DFT results

Crystal & Symmetry & measured & Functional & Result \\
\hline
Co3Pd3In2Bi2 & Pmm2 & - & DFT-PBEsol & volumetric mass density 10.73 g/cm³; average nearest-neighbor distance 2.528 Å; lattice parameter a 4.386 Å; unit-cell parameter b 5.299 Å; unit cell dimension c 7.611 Å; average of the 11 shortest interatomic distances from the Pd site 2.834 Å \\
HfTiC2 & P-6m2 & - & DFT-PBEsol & volumetric mass density 9.476 g/cm³; average nearest-neighbor distance 2.171 Å; lattice parameter a 3.245 Å; unit cell dimension c 4.812 Å; average of the 12 shortest interatomic distances from the C site 2.598 Å \\
tritin tetranitride & P31c, trigonal & Sn3N4 (γ, spinel, Fd-3m): density = 7.42 g/cm³ & DFT-PBEsol & volumetric mass density 5.788 g/cm³; average nearest-neighbor distance 2.030 Å; lattice parameter a 9.106 Å; unit cell dimension c 6.587 Å; average of the 4 shortest interatomic distances from the Sn site 2.041 Å \\
Cl8 Li6 Mn1 & Fm3̄m, cubic & - & DFT-PBE & volumetric mass density 2.275 g/cm³; average nearest-neighbor distance 2.559 Å; lattice parameter a 10.35 Å; average of the 6 shortest interatomic distances from the Li site 2.589 Å \\
Be1 Cd1 Se1 Te1 & Amm2, orthorhombic & - & DFT-PBEsol & volumetric mass density 6.125 g/cm³; average nearest-neighbor distance 2.510 Å; lattice parameter a 5.075 Å; unit-cell parameter b 5.341 Å; unit cell dimension c 6.560 Å; average of the 5 shortest interatomic distances from the Be site 2.627 Å \\
As2 Ba1 Ge1 & P3m1, trigonal & - & PBE+D3(BJ) & volumetric mass density 4.509 g/cm³; average nearest-neighbor distance 2.581 Å; lattice parameter a 4.270 Å; unit cell dimension c 8.392 Å; average of the 3 shortest interatomic distances from the Ba site 3.007 Å \\
cubic strontium hafnium oxide & Pm3̄m, cubic & a = 4.08 Å (E2_1 (perovskite type)); SrHfO3 (perovskite): density = 7.74 g/cm³ (from unit-cell volume) & DFT-r2SCAN & volumetric mass density 7.537 g/cm³; average nearest-neighbor distance 2.223 Å; lattice parameter a 4.106 Å; shortest interatomic distance involving Hf 2.053 Å \\
CoCu2 & Fm-3m & - & DFT (LDA) & volumetric mass density 8.086 g/cm³; average nearest-neighbor distance 2.315 Å; lattice parameter a 5.346 Å; average of the 4 shortest interatomic distances from the Cu site 2.315 Å \\